DFT results

rev-vdW-DF2 gives Hf₂TaWSi₂ (P-4m2) (remark: doubtful: the cell and its end members may not have kept one structure) a mixing energy relative to HfTaSi and HfWSi in the P4/nmm structure of -31.38 meV/atom.